First-principles data

Q: What does r2SCAN give for an O atom (bonded to 2 In, 1 Ga and 1 Zn; 2.94 Å from the defect) at an O vacancy holding one H (charge +1; as H on metal; the missing O was bonded to 3 In and 1 Zn; nearest metals Zn at 2.1 Å, In at 2.1 Å, In at 2.6 Å, In at 2.8 Å and Ga at 3.0 Å) in amorphous InGaZnO4 (remark: not checked against measurements; a learned potential made the glass; the structure isn't a minimum in HSE06; without the cell's charged background, about 0.2 eV higher per unit of positive charge; with the core hole its sign may differ)?
A: The O 1s binding energy shift without final-state effects, relative to the O average in the defect-free film is 0.47 eV and the initial-state O 1s core-level binding energy shift relative to the same atom in the defect-free structure is 0.00 eV.

Task: estimate the r2SCAN result for an O atom (bonded to 1 In, 1 Ga and 2 Zn; 2.57 Å from the defect) at an O vacancy holding one H (charge -1; as H on metal; the missing O was bonded to 2 In and 1 Zn; nearest metals In at 1.6 Å, In at 2.1 Å, In at 2.2 Å, Zn at 2.6 Å and Zn at 3.1 Å) in amorphous In-Ga-Zn oxide (In:Ga:Zn = 3:1:1) (remark: not checked against measurements; a learned potential made the glass; it may ionize in a larger cell; metals trap two of the electrons, and in HSE06 such forms are almost never as stable as charge +1; without the cell's charged background, about 0.2 eV higher per unit of positive charge; with the core hole its sign may differ).
Answer: O 1s binding energy shift without final-state effects, relative to the O average in the defect-free film 0.18 eV and initial-state O 1s core-level binding energy shift relative to the same atom in the defect-free structure 0.17 eV